Simulation summary

Sr2Cd2SbAsF2 (space group Pmma), carriers: holes by HSE06 → HSE06 hole effective mass along the lightest direction 0.31 m₀, assured hole density-of-states effective mass (HSE06) 1.02 m₀, Nv*K* for holes (HSE06) 3.8, assured hole Fermi surface complexity factor (HSE06) 3.3, minimum same-k energy spacing between the topmost valence band and the next near the valence band maximum in HSE06 0.27 eV